Computed values

With harmonic transition-state theory on r²SCAN+rVV10//rev-vdW-DF2, we obtain for the formation of Ir(CO)$_3$* and CH$_2$CHCH$_2$* from Ir(CH$_2$CHCH$_2$)(CO)$_3$* on iridium (211) precovered with NH at an areal density of 7.7 × 10¹⁴ cm⁻² (surface cell area 1.82 nm²) (remark: the same calculation in rev-vdW-DF2 missed its lab check on clean surfaces' barriers; an adsorbed state may be short-lived; it may split as it lands; the barrier may be far too high, as the path may not begin at the reactant's lowest pose; may be too fast, as any rise to the separated fragments isn't counted) a log10 of the forward rate constant in s⁻¹ (200 °C) of 1.7, a log10 of the forward rate constant in s⁻¹ (300 °C) of 3.6 and a log10 of the forward rate constant in s⁻¹ (400 °C) of 4.9.
With harmonic transition-state theory on RPBE//rev-vdW-DF2, we obtain for the reaction RhCp(CO)2* → Rh(CO)2* + (Cp)* on Rh(111) precovered with 7.6 CO per nm² (surface cell area 1.57 nm²) (remark: DFT didn't follow the whole path; may be too fast, as any rise to the separated fragments isn't counted) a log10 of the forward rate constant in s⁻¹ (200 °C) of -13.1, a log10 of the forward rate constant in s⁻¹ (300 °C) of -8.6, a log10 of the forward rate constant in s⁻¹ (400 °C) of -5.5 and a log10 of the reaction probability per collision from the gas (300 °C, if the layer doesn't block it) of -27.7.